Computed values

Calculations on Th5GeSb4 (space group I4/m) with r2SCAN+rVV10 yield a calculated bandgap of 0.00 eV. Calculations on interstitial chlorine in Mo2AlC MAX phase with r2SCAN yield a binding energy for single-Cl insertion of -2.43 eV, a volume change on inserting one Cl atom of 17.9 Å^3 and a change in total magnetic moment of the cell on adding one Cl atom of 0.77 μB. With r2SCAN, we obtain for Ta3Ni7 (001) (space group P-1) (remark: on the TaNi side of (001), C next to Ta, H to Ni and Ta) a dissociative adsorption barrier of gas-phase CH4 (r2SCAN) of 0.117 eV, a dissociation barrier of adsorbed CH4 (r2SCAN) of 0.45 eV and a transition-state energy ETS for dissociative adsorption of CH4 (r²SCAN) of 0.12 eV. Calculations on a neutral vacant platinum site in BaMg2Pt (space group Cmcm) with r2SCAN yield a net magnetic moment of the vacancy supercell relative to the pristine supercell of 0.00 μB. Calculations on Cu2CdGeTe2Se2 (space group C2) with HSE06 with spin-orbit coupling where it matters, at 300 K yield a m*_DOS,h (HSE06) of 0.44 m_0. Calculations on arsenic incorporated on the tellurium sublattice in Ga7Te10 (space group R32) with the study of a defect (r2SCAN+rVV10, along one configuration coordinate) yield a full width at half maximum of the defect emission at 300 K of 0.28 eV and a Huang-Rhys factor of the defect of 16.5. Calculations on the (217) surface of Ta3Mo4 (space group I4/mmm) with r2SCAN yield a workfunction of 3.96 eV. With HSE06, we obtain for CdIn2GeN4 (space group Pmn21) a calculated bandgap of 1.39 eV.